Formula	Symmetry	Case	Method	Remark	Result
ordered ScIn₀.₅Al₀.₅O₃	R3, no. 146	neutral O monovacancy (V_O) (site 1 of 2), 40-site supercell	r2SCAN	-	calculated width of the largest electronic gap close to E_F 2.394 eV; calculated electronic gap between occupied and empty levels 2.394 eV
Fe2Co	Fmmm	(100) surface, 5.6 Å film	EAM (force field)	-	surface formation energy 1.89 J m⁻²
ordered W₀.₅Mo₀.₅GeSi	Amm2, no. 38	-	PET-OMat-S (machine-learned potential)	-	G_VRH 137.3 GPa; VRH Young's modulus 328.6 GPa
Co	-	(111) film, around 14 angstroms thick, outermost cobalt swapped out for platinum	PBE	-	DOS within ~0.2 eV of E_F 1.059 states/eV per atom; degree of spin polarisation around E_F -69.51 %; largest atomic spin magnetic moment 1.804 Bohr magnetons
W₂CrMoO₁₂	Cm, no. 8	-	rVV10	-	average distance from Mo to its 5 nearest neighbors 1.944 Å; average distance from Cr to its 5 nearest neighbors 1.823 Å
body-centered tetragonal In	-	(100) facet, film 3.8 angstroms in thickness	r2SCAN	doubtful	DOS within ~0.2 eV of E_F 0.471 states/eV per atom
ordered Mg₀.₅Cd₀.₅O	P4/mmm, no. 123	(110) facet, film 11.5 angstroms in thickness	HSE06@PBE	-	calculated band-gap energy 1.75 eV
ordered Ba₀.₅Sr₀.₅Al₄	C2/m, no. 12	substitutional In impurity at the Al site (In_Al) (site 3 of 3), substituted fraction x = 1/24	SCAN	doubtful: it includes the strain energy of another functional's geometry	substitution energy -0.23 eV
GaBSb2	R3m	(11-20) surface, 8.0 Å film	PBEsol	-	EA 4.39 eV
ordered W₀.₈Mo₀.₂	Fmmm, no. 69	(010) facet, film 8.9 angstroms in thickness	r2SCAN	-	E_vac − E_F 4.87 eV
TiGeO₄	Cmmm, no. 65	(100) facet, film 9.6 angstroms in thickness	r2SCAN+rVV10	-	calculated lowest direct band-gap energy E_dir 1.536 eV
ordered LiZnAs₀.₅P₀.₅	P-4m2, no. 115	-	HSE06	-	calculated band-gap energy 1.54 eV
Ir₂Se₃	Pbcn, no. 60	(010) facet, film 9.5 angstroms in thickness	PBE	doubtful: it includes the strain energy of another functional's geometry	surface formation energy 1.06 J m⁻²
TiRuNiAl	P4mm, no. 99	(110) facet, film 6.4 angstroms in thickness	PBEsol	-	E_vac − E_F 4.66 eV
CsGaS₂-mC16	C2/c, no. 15	neutral Ga monovacancy (V_Ga), 32-site supercell	HSE06@PBE	doubtful	cell spin magnetic moment 0.999 Bohr magnetons
Ta₂Mo₃	Fmmm, no. 69	-	PBE	-	unit-cell parameter a 3.200 Å; b-axis length 4.623 Å; lattice constant c 22.58 Å; mass density 12.92 g/cm^3; mean nearest-neighbour (NN) spacing 2.728 Å; min. internuclear distance 2.696 Å
ordered Cd₀.₂₅Mg₀.₂₅Zn₀.₅S	P3m1, no. 156	neutral Mg monovacancy (V_Mg), pure-element reservoirs, 32-atom supercell	PBEsol	-	E_f 5.59 eV
ZrNbFe4	F-43m	neutral Nb-on-Fe antisite, 24-atom cell	PBE	-	avg. 1NN radial relaxation around the defect (+ outward, − inward) 0.057 Å; displacement d_max of the most displaced host atom 0.077 Å
ordered Hf₀.₅Zr₀.₅O₂	C2/m, no. 12	-	rev-vdW-DF2	-	volume 13.9 Å^3/atom
CuTaS₃	Pnma, no. 62	(001) facet, film 11.7 angstroms in thickness	HSE06	-	ionization potential 6.17 eV
ordered Al₀.₅In₀.₅GaNAs	Pmm2, no. 25	-	PBEsol	-	unit-cell parameter a 3.583 Å; b-axis length 3.687 Å; lattice constant c 20.92 Å
RbTlTe	Pnma, no. 62	(010) facet, film 5.1 angstroms in thickness	BLYP+D3(BJ)	-	EA 0.63 eV
BiSb₃Se₄Te₂	-	substitutional Br impurity at the Se site (Br_Se) (site 4 of 4) in a sheet, substituted fraction x = 1/8	HSE06	doubtful	cell spin magnetic moment 0.500 Bohr magnetons; largest atomic spin magnetic moment 0.044 Bohr magnetons
CaBi₂	Cmcm, no. 63	(001) facet, film 11.3 angstroms in thickness	PBE	doubtful: it includes the strain energy of another functional's geometry	surface formation energy 0.50 J m⁻²